First-principles data

DFT (LDA) predicts that the 8-formula-unit SrHfO3 perovskite supercell with 4 Ca substituted for Sr (one quasi-random cell, stress-free) (remark: not checked against measurements; the perovskite cell's tilts and polarity may come from its cation order) has a formation energy relative to 0.5 perovskite SrHfO3 + 0.5 perovskite CaHfO3 of 55.5 meV per formula unit.